DFT results

Al(Me-amd)(CH<sub>3</sub>)<sub>2</sub>(ads) → Al(CH<sub>3</sub>)<sub>2</sub>(ads) + Me-amd(ads) on Al-terminated NiAl(100), Me-amd: N,N'-dimethylacetamidinate
functional: rev-vdW-DF2
remark: the barrier may be far too high, as the path may not begin at the reactant's lowest pose
Al-N distance in the transition state (breaking bond): 2.75 Å
magnitude of the transition state's imaginary frequency (rigid slab): 41 cm-1
zero-point correction to the forward barrier: 0.03 eV

surface step AlH(dmap)* → AlH* + dmap* on the Ni(111) surface, dmap: 1-dimethylamino-2-propoxide
functional: rev-vdW-DF2
remark: DFT didn't follow the whole path
Al-N distance in the transition state (breaking bond): 3.37 Å
magnitude of the transition state's imaginary frequency (rigid slab): 48 cm-1
net Bader charge on the adsorbate in the transition state: 0.56 e
zero-point correction to the forward barrier: -0.05 eV

reaction Al(N(CH3)2)3* → Al(N(CH3)2)2* + N(CH3)2* on Al/Sc-terminated Al3Sc(111) precovered with 10.3 Sc per nm², 2.03 nm² surface supercell
functional: rev-vdW-DF2
remark: the surface itself rearranges
Al-N distance in the transition state (breaking bond): 2.67 Å
magnitude of the transition state's imaginary frequency (rigid slab): 125 cm-1
net Bader charge on the adsorbate in the transition state: -1.89 e
zero-point correction to the forward barrier: -0.03 eV